With r2SCAN, we obtain for TaS4 [P4/mcc] a magnetic moment per atom of 0.0 μB/atom.
Calculations on AgVAs2Se6 [P1] with r2SCAN+rVV10 yield an atomic volume of 24 Å³/atom.
Calculations on RbNa2Ag3P2 [R-3m] with r2SCAN+rVV10 yield an atomic volume of 23 Å³/atom.
Calculations on Hg2GeO4 [Pnma] with HSE06 yield a minimum direct CB1–CB2 splitting near the CBM (HSE06, up to 5 eV) of 1.76 eV.
With r2SCAN, we obtain for Y8CN3 [R-3m] an atomic volume of 22 Å³/atom.
With r2SCAN, we obtain for MoCo2 [Cmcm] a magnetic moment per atom of 0.0 μB/atom.
Calculations on BaSn3O4 [P-62c] with an optimally tuned hybrid (PBE-based, with a spin-orbit correction) yield an offset of the lowest direct gap above the band gap, calculated with the optimally tuned hybrid of 0.00 eV.
Calculations on Hf2Ti3C4 [C2/m] with r2SCAN yield a theoretical density of 8.16 g/cm^3, an energy relative to the most stable decomposition products of 66 meV atom⁻¹, an atomisation energy per atom of 7.29 eV/atom and a DOS(E_F) of 0.25 per eV per atom.
Calculations on Gd2W4O15 [P-1] with HSE06 yield a calculated band gap E_g of 4.6 eV.
With r2SCAN, we obtain for the (100) surface of HfMn [Fd-3m] (slab: large) a ΔE_C* (r2SCAN) of -0.52 eV.
Calculations on the (001) face of Ag2MgSiTe4 [I-42m] with band alignment in G0W0 (on r2SCAN's bands) yield an E_vac − E_VBM (G0W0, lowest-energy surface) of 5.62 eV and a depth of the G0W0 quasiparticle conduction band edge below the vacuum level of 3.99 eV.
With r2SCAN, we obtain for the (130) face of HfTi4N6 [Cmcm] a γ_surf of 1.7 J m-2.
Calculations on the (001) face of CuV2Te4 [Pm] (slab: large) with RPBE yield a CO adsorption energy (RPBE) of -0.961 eV.
Calculations on Y2Ir2O7 [Fd-3m] with r2SCAN (remark: the magnetic order is undecided) yield a max. atomic moment of 0.50 μB, a net magnetization of 0.18 T, an abs((N_↑ − N_↓)/(N_↑ + N_↓)) at E_F of 90 % and a ferromagnetic stabilization energy relative to the lowest competing magnetic order of -2 meV per magnetic atom.
Calculations on SmCuSb2 [P4/nmm] with r2SCAN yield a bulk modulus of 75 GPa.
Calculations on Nb6Sn5 [Immm] with RPBE (remark: −0.87 eV on another face) yield a hydrogen adsorption energy calculated with the RPBE functional of -1.20 eV.
With r2SCAN, we obtain for Sc2OsSn [P4/mmm] a formation enthalpy of -0.6 eV/atom.
Calculations on LaNi3Ge2 [P63/mmc] with r2SCAN yield a shear modulus of elasticity of 39 GPa and a Young's modulus of 107 GPa.
Calculations on Cd5In2Se8 [I-4m2] with r2SCAN+rVV10 yield an atomic volume of 28 Å³/atom.
Calculations on Pd2Se3 [Pmmn] with r2SCAN+rVV10 yield a layer exfoliation energy of 19.38 meV Å⁻².
With r2SCAN, we obtain for the (010) face of HfZrRh2 [Cmcm] a ΔE_H* (r2SCAN) of -0.678 eV.
Calculations on the (013) face of La3Ni4Si4 [Immm] (no spin) with PBEsol yield an electron work function of 3.0 eV.
With r2SCAN, we obtain for AuCd5 [P-62m] a bulk modulus of 58 GPa.
Calculations on Cu2HgSiTe2Se2 [C2] with a search for surface states (r2SCAN) (remark: a narrow gap among heavy atoms, without spin-orbit coupling) yield a calculated extent of unoccupied surface states into the band gap of 0.00 eV, a calculated intrusion of filled surface bands into the bulk gap of 0.00 eV and a calculated portion of the bandgap spanned by surface states of 0.00 eV.
Calculations on a neutral O vacancy in NaV2O4 [Pnma] with r2SCAN yield a change in total cell magnetization due to one vacancy of 2 μB.
With HSE06, we obtain for YNbO4 [P2/c] a calculated band gap E_g of 5.1 eV. As measured, YNbO4 (C2/c) has an optical gap of 4.3 eV (luminescence excitation spectrum).
Calculations on Na2CN2 [C2/m] with r2SCAN+rVV10, without spin-orbit coupling, over all directions yield a CBM effective mass of 0.70 m_e.
Calculations on ZnMnO(PO4) [C2/c] with r2SCAN+U yield a magnetic moment per atom of 0.0 μB/atom.
With TDDFT on the F centre (PBE0, in an embedded cluster), we obtain for Na4MgF6 [R-3c] a mean F-band absorption energy E_abs from time-dependent DFT of 4.19 eV, a lowest F-center absorption energy (TDDFT) of 3.94 eV and a TD-DFT splitting of the F-centre absorption band of 0.64 eV.
With r2SCAN, we obtain for Y3ReC3 [Cmcm] an atomic volume of 17 Å³/atom.
With r2SCAN0, we obtain for Ba24Sr7YbO32 [R3m] a calculated band gap E_g of 2.2 eV.
With r2SCAN0, we obtain for YHf7O16 [Fm-3m] a magnetic moment per atom of 0.0 μB/atom.